Within r2SCAN, La2Cu3SnGe4 (P-4m2, #115) is found to have a worst-axis ρ0λ of 115 ×10⁻¹⁶ Ω m².
Fe5Co (Cmmm, #65) was studied in r2SCAN, where its L* value equals 78, its CIELAB a* equals 1, its CIELAB b* equals 2 and its C* (CIELAB color) equals 2.
calcium indium oxide (Fd-3m, #227) was studied in r2SCAN, where its first-order pressure coefficient of the electronic gap equals 38.5 meV/GPa, its theoretical band-gap deformation potential dE_g/d ln V equals -5.27 eV, its theoretical V(∂Eg^dir/∂V) equals -5.27 eV and its bulk modulus B equals 137 GPa.
Within r2SCAN, Pt8Al2Sb (C2/m, #12) is found to have a V/N of 15.7 Å3/atom.
RaNi4O8 (R-3m, #166) was studied in r2SCAN+U, where its magnetic moment equals 0.00 Bohr magnetons per atom.
Within r2SCAN, ZrFe5Si3 (P4/mmm, #123) is found to have a volume dependence of the magnetic moment, ∂ln m/∂ln V of 0.78 and a bulk modulus B of 166 GPa.
Within r2SCAN shifted to the HSE06 gap, ordered In1.75Ga0.25O3 (C2/c, #15) is found to have a n(0) of 1.99, an electronic contribution to the dielectric constant of 3.94, a n(589 nm) of 2.04, a birefringence Δn at long wavelengths of 0.001, a birefringence at 589 nm of 0.002 and a direct absorption edge (α = 1 μm⁻¹) of 3.41 eV.
Within r2SCAN, Ba2LaF7 (Cm, #8) is found to have a V/N of 16.7 Å3/atom.
Fe2RhPd2Pt (Pmc21, #26) was studied in r2SCAN, where its magnetic moment equals 1.46 Bohr magnetons per atom.
CsRb2LaF6 (C2/m) was studied in r2SCAN + spin-orbit coupling, where its valence-band spin splitting Δv equals 0.00 meV, its valence-band spin-splitting coefficient α equals 0.00 eV Å, its SOC-induced conduction-band spin splitting equals 0.00 meV and its spin-splitting coefficient αCB equals 0.00 eV Å.
Within r2SCAN, Y5CoRh4 (P4/mmm) is found to have an interband imaginary permittivity ε″ at 3 eV of 10 and an interband imaginary permittivity ε″ at 5 eV of 9.0.
CoCrN2 (I-42d) was studied in r2SCAN, where its magnetic moment equals 0.25 Bohr magnetons per atom.
Within r2SCAN, LaIrGeSi2 (I4mm, #107) is found to have a reflectance at 450 nm of 49 %, a reflectance at 550 nm of 50 %, a reflectance at 633 nm of 55 % and a reflectance at 650 nm of 55 %.
KLuTe2 (P63/mmc, #194) was studied in r2SCAN+rVV10, where its energy above the hull (EAH) equals 8 meV per atom, its cohesive energy equals 4.20 eV per atom, its density equals 5.76 g/cm3 and its ΔHf (incl. SOC) equals -1.557 eV per atom.
Ti6SnN (R-3m, #166) was studied in r2SCAN, where its closest Ti–N contact distance equals 2.06 Å and its closest Ti–Sn contact distance equals 2.85 Å.
Ca6Si2Bi (Immm, #71) was studied in r2SCAN, where its small-sphere absorption in water over the 400–700 nm range equals 14 μm²/μm³ and its small-sphere absorption in water over the 700–1350 nm range equals 4.5 μm²/μm³.